| formula | space group | system | functional | remark | result | experiment |
|---|---|---|---|---|---|---|
| GeSb2Te4 (GST124) | - | sheet | GGA-PBE | without LO-TO splitting | ω_max(Γ) 168 cm⁻¹ | - |
| ZnSrSe2 | #156 | P = 0.5 GPa | GGA-PBE | - | effective mass of electrons 0.13 m_0 | - |
| TaYBa2F12 | #21 | - | GGA-PBEsol | doubtful | hole conductivity effective mass (directional harmonic mean) 5.929 m_0 | - |
| ordered Ge0.5Si2.5N4 | #6 | (001) biaxial strain, ε = -2% | r²SCAN | - | longest N–neighbour distance in the first coordination sphere 1.818 Å; perpendicular strain ε_⊥ along the (001) normal 1.399 % | - |
| InGa2P3 | P3m1 | -1.2% biaxial strain in the (11-20) plane | HSE06@PBE | - | calculated VBM–CBM gap 1.6 eV | - |
| ordered W0.5Mo0.5S3 | #99 | - | rSCAN | doubtful: it includes the strain energy of another functional's geometry | formation enthalpy -0.1 eV atom⁻¹ | - |
| ordered In0.375Al0.625Sb | #156 | - | r²SCAN | - | effective mass of electrons 0.16 m_0 | - |
| rock-salt lithium chloride | #225 | - | GGA-PBEsol | - | total (electronic + ionic) dielectric constant 12 | static permittivity 11.05 (static) |